DFT results

| formula | space group | theory | mean atomic volume [Å3/atom] |
|---|---|---|---|
| Cu2BeGeSe4 | I-4, tetragonal | DFT-PBEsol | 20 |
| Ga3Sb3Te4Se2 | P-1 | N12 | 27 |